With DFT (r2SCAN), we obtain for triclinic ordered CuGa$_{0.5}$Al$_{0.5}$S$_{1.5}$Se$_{0.5}$ (space group P1) (at the lattice parameters of Cu$_2$InAlS$_3$Se) a minimum optical phonon frequency ω$_{min}$ at the Γ point (imaginary modes negative) of 74.99 cm⁻¹.

With DFT (r2SCAN), we obtain for MgCd4S2Se3 (space group Imm2) (+3% biaxial strain in the (001) plane) a minimum optical phonon frequency ω$_{min}$ at the Γ point (imaginary modes negative) of 38.90 cm⁻¹, an average ε$_∞$ of 5.673 and a directionally averaged long-wavelength refractive index of 2.382.

With DFT (LDA), we obtain for tetragonal Al$_4$NAs$_2$Sb (space group I$\bar{4}$) a minimum optical phonon frequency ω$_{min}$ at the Γ point (imaginary modes negative) of 100.4 cm⁻¹.

With hybrid DFT (HSE06), we obtain for corundum-type In$_2$S$_3$ (+0.5% biaxial strain parallel to (10$\bar{1}$0)) a minimum optical phonon frequency ω$_{min}$ at the Γ point (imaginary modes negative) of 63.41 cm⁻¹.

Calculations on tetragonal ZrYP$_2$ (space group P4/mmm) with DFT-PBEsol yield a minimum optical phonon frequency ω$_{min}$ at the Γ point (imaginary modes negative) of 123.4 cm⁻¹, a basal-plane ρ$_e$-ph at room temperature of 25.50 μΩ·cm, a c-axis resistivity due to electron-phonon scattering at room temperature of 16.58 μΩ·cm, an electron-phonon coupling constant λ of 0.430 and an electronic MFP λ$_e$ (T = 300 K) of 7.038 nm.

Calculations on rhombohedral Al$_3$MoSc$_2$ (space group R$\bar{3}$m) with DFT-PBEsol yield a minimum optical phonon frequency ω$_{min}$ at the Γ point (imaginary modes negative) of 127.3 cm⁻¹, a basal-plane ρ$_e$-ph at room temperature of 42.38 μΩ·cm, a c-axis resistivity due to electron-phonon scattering at room temperature of 44.73 μΩ·cm, an electron-phonon coupling constant λ of 0.477 and an electronic MFP λ$_e$ (T = 300 K) of 3.602 nm.

Calculations on tetragonal Cu$_3$AuNi$_2$ (space group P4/mmm) with DFT-PBEsol yield a minimum optical phonon frequency ω$_{min}$ at the Γ point (imaginary modes negative) of 99.16 cm⁻¹.

With DFT-PBEsol, we obtain for IrNiGe4 (space group P4/mmm) a minimum optical phonon frequency ω$_{min}$ at the Γ point (imaginary modes negative) of 99.10 cm⁻¹.

With GFN1-xTB (tight binding), we obtain for tetragonal PbSi$_4$C$_5$ (space group I$\bar{4}$) a minimum optical phonon frequency ω$_{min}$ at the Γ point (imaginary modes negative) of 160.2 cm⁻¹.

Calculations on cubic IrNaCs$_2$O$_6$ (space group Fm$\bar{3}$m) with DFT-PBEsol yield a minimum optical phonon frequency ω$_{min}$ at the Γ point (imaginary modes negative) of 80.20 cm⁻¹, an average lattice thermal conductivity at room temperature of 2.038 W/mK and a mean phonon thermal conductivity κ$_{ph}$ at room temperature, excluding phonon-isotope scattering of 2.040 W/mK.

With PET-OMat-S (machine-learned potential), we obtain for In4PAs2Sb (space group P-4m2) a minimum optical phonon frequency ω$_{min}$ at the Γ point (imaginary modes negative) of 39.35 cm⁻¹.

Calculations on orthorhombic Nb$_2$BaO$_6$ (space group Pbam) with DFT-PBEsol yield a minimum optical phonon frequency ω$_{min}$ at the Γ point (imaginary modes negative) of 37.85 cm⁻¹, an average ε$_∞$ of 5.399 and a directionally averaged long-wavelength refractive index of 2.324.

Calculations on tetragonal BeCaF$_4$ (space group I4$_1$/a) ([110]–[001] shear strain: +1.8%) with DFT-PBEsol yield a minimum optical phonon frequency ω$_{min}$ at the Γ point (imaginary modes negative) of 140.0 cm⁻¹, an average ε$_∞$ of 2.254 and a directionally averaged long-wavelength refractive index of 1.502. Experiment gives unstrained BeCaF4 (I41/amd) a refractive index of 1.393 (at 589 nm, greatest principal value).

With DFT (r2SCAN), we obtain for orthorhombic ordered BaMg$_{0.5}$Cd$_{1.5}$Ge$_2$ (space group C222) (+0.5% biaxial strain parallel to (001)) a minimum optical phonon frequency ω$_{min}$ at the Γ point (imaginary modes negative) of 40.49 cm⁻¹.

With DFT-PBEsol, we obtain for rhombohedral ordered Mg$_{0.2}$Cd$_{0.2}$Zn$_{0.6}$Te (space group R3m) a minimum optical phonon frequency ω$_{min}$ at the Γ point (imaginary modes negative) of 22.20 cm⁻¹.

With PET-OMat-S (machine-learned potential), we obtain for tetragonal SnAlMg$_6$ (space group P4/mmm) a minimum optical phonon frequency ω$_{min}$ at the Γ point (imaginary modes negative) of 82.84 cm⁻¹.

Calculations on cubic InSc$_7$ (space group Fm$\bar{3}$m) with SOGGA yield a minimum optical phonon frequency ω$_{min}$ at the Γ point (imaginary modes negative) of 87.23 cm⁻¹.

Calculations on orthorhombic PtK$_2$Se$_2$ (space group Immm) with DFT (r2SCAN) yield a minimum optical phonon frequency ω$_{min}$ at the Γ point (imaginary modes negative) of 65.39 cm⁻¹, an average ε$_∞$ of 5.505 and a directionally averaged long-wavelength refractive index of 2.346.

With r2SCAN+D3(BJ)-ATM, we obtain for rhombohedral CdBa$_2$TeO$_6$ (space group R$\bar{3}$) a minimum optical phonon frequency ω$_{min}$ at the Γ point (imaginary modes negative) of 20.00 cm⁻¹, an average ε$_∞$ of 4.109 and a directionally averaged long-wavelength refractive index of 2.027.

With MACE-MPA-0 (machine-learned potential), we obtain for monoclinic Pb$_2$Ge$_3$C (space group Cm) (2 GPa) a minimum optical phonon frequency ω$_{min}$ at the Γ point (imaginary modes negative) of 41.72 cm⁻¹.

With DFT-PBEsol, we obtain for rhombohedral BiAlCd$_2$O$_6$ (space group R3) (at the lattice parameters of Mg$_2$AlBiO$_6$) a minimum optical phonon frequency ω$_{min}$ at the Γ point (imaginary modes negative) of 81.53 cm⁻¹.

With GFN1-xTB (tight binding), we obtain for tetragonal Ga$_3$BP$_4$ (space group P$\bar{4}$m2) a minimum optical phonon frequency ω$_{min}$ at the Γ point (imaginary modes negative) of 74.09 cm⁻¹.

Calculations on tetragonal Cd$_2$RuTi$_3$ (space group P4/mmm) with PET-OMat-S (machine-learned potential) yield a minimum optical phonon frequency ω$_{min}$ at the Γ point (imaginary modes negative) of 75.80 cm⁻¹.

With rVV10, we obtain for Zr₂SSeTe₂ (space group P3m1, No. 156) (on the lattice of Mo2SSeTe2) a minimum optical phonon frequency ω$_{min}$ at the Γ point (imaginary modes negative) of 30.00 cm⁻¹.